Computed values

LAK on r2SCAN geometries gives a Ga atom (bonded to 4 O at 1.79 to 1.90 Å) in InGaZnO4 in the amorphous state (non-defective cell, melt-quench realization 8) (remark: such values missed their lab check; a learned potential made the glass) a C_Q(⁷¹Ga) of 19.1 MHz.